Simulation summary

Calculations on HoNaRb2F6 (space group I4/m) with r²SCAN (remark: 4f moments left out) yield a net magnetic moment μ of 0.00 Bohr magnetons per atom.